When a surface Si atom (bonded to 3 Si, and to O of the adsorbate; 0.4 Å below the adsorbate-free surface's top heavy atom) beside intact adsorbed CF3COOH on bare Si(100), with buckled dimers (p(2×2)) (coverage 0.85 per nm²) is calculated with HSE06 ΔSCF on r²SCAN+rVV10 geometries (remark: at best metastable, as a reacted form is lower), the Si 2p3/2 core-level binding energy (CLBE, from the surface's pre-adsorption vacuum level, aligned to one measured peak) is 104.83 eV and the Si 2p3/2 binding energy shift relative to the substrate peak is 0.54 eV.

We ran r²SCAN ΔSCF on r²SCAN+rVV10 geometries on a surface Si atom (bonded to 3 N, and to O of the adsorbate; 0.6 Å below the adsorbate-free surface's top heavy atom) beside adsorbed atomic O on clean β-Si₃N₄(0001) slab (coverage 0.67 per nm²) (remark: its lab check passed, but had no case like this; the surface is metastable, as it has a lower form; a bond of the surface opens) and found that its Si 2p3/2 core-level binding energy (CLBE, from the surface's pre-adsorption vacuum level, aligned to one measured peak) is 108.22 eV, its Si 2p3/2 binding energy shift relative to the substrate peak is 1.41 eV, its ΔBE_initial(Si 2p3/2) vs. substrate peak is 1.47 eV and its relaxation contribution to the Si 2p3/2 chemical shift with respect to the substrate peak is -0.06 eV.

When a Si atom (in C4H11O2Si; bonded to 2 O and C, and to O of the surface) of the adsorbed product of the step O-Si(nPr)(OMe)2* + H2O → O-Si(nPr)(OH)(OMe)* + MeOH (earlier: Si(nPr)(OMe)3 binds at O-H and loses OMe as MeOH) on amorphous SiO2 with 4.1 OH per nm² (coverage 0.69 per nm²) is calculated with r²SCAN ΔSCF on r²SCAN+rVV10 geometries (remark: its lab check passed, but had no case like this; one small patch, and a learned potential made the glass; the surface is metastable, as it has a lower form; the product may have lower forms), the Si 2p3/2 core-level binding energy (CLBE, from the surface's pre-adsorption vacuum level, aligned to one measured peak) is 107.48 eV, the Si 2p3/2 binding energy shift relative to the substrate peak is -1.38 eV, the ΔBE_initial(Si 2p3/2) vs. substrate peak is -1.43 eV and the relaxation contribution to the Si 2p3/2 chemical shift with respect to the substrate peak is 0.05 eV.

When a surface Si atom (bonded to 4 Ni and Si, and to As of the adsorbate; 0.1 Å above the adsorbate-free surface's top heavy atom) beside reacted AsH3 (split into AsH (on Ni and Si) and 2 × H (on Si)) on clean NiSi(010) surface (indexed in Pnma with b as the shortest axis) (coverage 0.89 per nm²) is calculated with r²SCAN ΔSCF on r²SCAN+rVV10 geometries (remark: its lab check passed, but had no case like this; the thin slab distorts; the surface is metastable, as it has a lower form; other products may be lower), the Si 2p3/2 core-electron binding energy (CEBE) from EF on a scale anchored to one measured line is 99.42 eV, the Si 2p3/2 binding energy shift relative to the substrate peak is -0.14 eV, the ΔBE_initial(Si 2p3/2) vs. substrate peak is -0.07 eV and the relaxation contribution to the Si 2p3/2 chemical shift with respect to the substrate peak is -0.07 eV.

We ran RPBE ΔSCF on r²SCAN+rVV10 geometries on a surface Si atom (bonded to 3 Co and 2 Si, and to O of the adsorbate; level with the adsorbate-free surface's top heavy atom) beside intact adsorbed N2O on adsorbate-free CoSi₂(111) cut to expose an intact Si-Co-Si sandwich layer (coverage 0.91 per nm²) (remark: its lab check passed, but had no case like this; at best metastable, as a reacted form is lower) and found that its Si 2p3/2 core-electron binding energy (CEBE) from EF on a scale anchored to one measured line is 99.58 eV and its Si 2p3/2 binding energy shift relative to the substrate peak is 0.08 eV.